Calculated properties

* gas-phase ion-pair formation e⁻ + SiHMe(OEt)2 → SiHMe(OEt)⁺ + OEt⁻ + e⁻: ωB97M-V//ωB97X-D3(BJ) (remark: not checked against measurements) thermochemical reaction threshold ΔE(0 K) 9.77 eV
* reaction Pb(OH)(g) + e⁻ → Pb⁺(g) + OH(g) + 2e⁻: ωB97M-V//ωB97X-D3(BJ) (remark: not checked against measurements) thermochemical reaction threshold ΔE(0 K) 9.76 eV
* H atom elimination from AsH₂(SiH₃) upon gas-phase electron capture to leave the AsH(SiH₃)⁻ anion: CCSD(T)//ωB97X-D3(BJ) (remark: not checked against measurements) thermochemical reaction threshold ΔE(0 K) 1.33 eV
* gas-phase dissociative electron attachment e⁻ + MoCpCl2 → MoCl2 + Cp⁻: PBE0-D3(BJ)//ωB97X-D3(BJ) (remark: not checked against measurements) thermochemical reaction threshold ΔE(0 K) 2.01 eV
* Cl atom elimination from TaCl(NH₂) upon gas-phase electron capture to leave the Ta(NH₂)⁻ anion: B2GP-PLYP-D3(BJ)//ωB97X-D3(BJ) (remark: not checked against measurements; a ground state's spin is unsure) thermochemical reaction threshold ΔE(0 K) 4.89 eV
* the gas-phase dissociative ionization e⁻ + InMe(OMe) → In(OMe)⁺ + CH3 + 2 e⁻: B2GP-PLYP-D3(BJ)//ωB97X-D3(BJ) (remark: not checked against measurements) thermochemical reaction threshold ΔE(0 K) 8.88 eV
* gas-phase dissociative ionization e⁻ + GeMeF3 → GeF3⁺ + CH3 + 2 e⁻: PBE0-D3(BJ)//ωB97X-D3(BJ) (remark: not checked against measurements) thermochemical reaction threshold ΔE(0 K) 13.73 eV
* the gas-phase dissociative ionization e⁻ + TiCl3(NEt2) → TiCl2(NEt2) + Cl⁺ + 2 e⁻: r²SCAN-D4//ωB97X-D3(BJ) (remark: not checked against measurements) thermochemical reaction threshold ΔE(0 K) 17.45 eV
* gas-phase ion-pair formation e⁻ + HfMe → Hf⁺ + CH3⁻ + e⁻: r²SCAN-D4//ωB97X-D3(BJ) (remark: not checked against measurements; an atom's spin-orbit lowering may be too small) thermochemical reaction threshold ΔE(0 K) 9.57 eV
* gas-phase dissociative ionization e⁻ + TiCp(NH2)3 → TiCp(NH2)2 + NH2⁺ + 2 e⁻: B2GP-PLYP-D3(BJ)//ωB97X-D3(BJ) (remark: not checked against measurements) thermochemical reaction threshold ΔE(0 K) 14.40 eV
* gas-phase dissociative ionization e⁻ + Ni(CO)2(PMe3) → Ni(CO)(PMe3) + CO⁺ + 2 e⁻: r²SCAN-D4//ωB97X-D3(BJ) (remark: not checked against measurements) thermochemical reaction threshold ΔE(0 K) 15.75 eV
* the gas-phase ion-pair formation e⁻ + SnH2(thf) → SnH2⁻ + THF⁺ + e⁻, thf: tetrahydrofuran: B2GP-PLYP-D3(BJ)//ωB97X-D3(BJ) (remark: not checked against measurements) thermochemical reaction threshold ΔE(0 K) 8.97 eV
* gas-phase dissociative ionization e⁻ + ZnEt(NEt2) → ZnEt⁺ + NEt2 + 2 e⁻: B2GP-PLYP-D3(BJ)//ωB97X-D3(BJ) (remark: not checked against measurements) thermochemical reaction threshold ΔE(0 K) 9.97 eV
* gas-phase dissociative ionization e⁻ + IrCp(CO)(NH3) → IrCp(CO)⁺ + NH3 + 2 e⁻: PBE0-D3(BJ)//ωB97X-D3(BJ) (remark: not checked against measurements) thermochemical reaction threshold ΔE(0 K) 8.47 eV
* the gas-phase dissociative electron attachment e⁻ + Sn(CH2SiMe3)Cl3 → SnCl3 + CH2SiMe3⁻: ωB97M-V//ωB97X-D3(BJ) (remark: not checked against measurements) thermochemical reaction threshold ΔE(0 K) 2.16 eV
* reaction BF₃(OH₂)(g) + e⁻ → BF₃⁻(g) + H₂O(g): PBE0-D3(BJ)//ωB97X-D3(BJ) (remark: not checked against measurements) thermochemical reaction threshold ΔE(0 K) 0.76 eV
* gas-phase dissociative electron attachment e⁻ + AsPhCl2 → AsPhCl + Cl⁻: B2GP-PLYP-D3(BJ)//ωB97X-D3(BJ) (remark: not checked against measurements) thermochemical reaction threshold ΔE(0 K) -0.30 eV
* gas-phase ion-pair formation e⁻ + AlCl(NEt2) → AlCl⁻ + NEt2⁺ (rearranged) + e⁻: ωB97M-V//ωB97X-D3(BJ) (remark: not checked against measurements) thermochemical reaction threshold ΔE(0 K) 6.73 eV
* ion-pair production in the gas phase (e + InHI → InH⁺ + I⁻ + e): ωB97M-V//ωB97X-D3(BJ) (remark: not checked against measurements) thermochemical reaction threshold ΔE(0 K) 6.64 eV
* the gas-phase ion-pair formation e⁻ + TaO(NH2)3 → Ta(NH2)3⁺ + O⁻ + e⁻: r²SCAN-D4//ωB97X-D3(BJ) (remark: not checked against measurements) thermochemical reaction threshold ΔE(0 K) 12.49 eV
* gas-phase dissociative electron attachment e⁻ + MoO2(OMe) → MoO(OMe)⁻ + O: ωB97M-V//ωB97X-D3(BJ) (remark: not checked against measurements) thermochemical reaction threshold ΔE(0 K) 5.12 eV
* reaction SbH₂(SH)(g) + e⁻ → SbH₂⁻(g) + SH(g): r²SCAN-D4//ωB97X-D3(BJ) (remark: not checked against measurements) thermochemical reaction threshold ΔE(0 K) 1.17 eV
* reaction Mo(CO)₃(PF₃)(g) + e⁻ → Mo(CO)₂(PF₃)⁻(g) + CO(g): B2GP-PLYP-D3(BJ)//ωB97X-D3(BJ) (remark: not checked against measurements) thermochemical reaction threshold ΔE(0 K) 0.15 eV
* gas-phase dissociative ionization e⁻ + Zn(acac)2 → Zn(acac) + acac⁺ (rearranged) + 2 e⁻, acac: acetylacetonato: ωB97M-V//ωB97X-D3(BJ) (remark: not checked against measurements) thermochemical reaction threshold ΔE(0 K) 12.56 eV